Simulation summary

Within MS2, AgNaIn₂Te₄ in I-42m, no. 121 is found to have a harmonic mean of the directional hole effective masses of 0.275 m0.